Calculated properties

## (010)-oriented monoclinic MgSn5Te6 surface (space group No. 12), 19.8 Å film
vdW-DF3-opt1 results
ionization energy: 4.72 eV